{"compound": "ordered In₀.₁₂₅Al₀.₈₇₅N", "space_group": "Cm, #8", "system": "Re_In, ordered alloy", "method": "r2SCAN", "d_min(Re–N), q = +1 [Å]": 1.92, "Re off-site displacement, q = +1 [Å]": 0.26, "d_min(Re–N), q = 0 [Å]": 1.99, "Re off-site displacement, q = 0 [Å]": 0.44}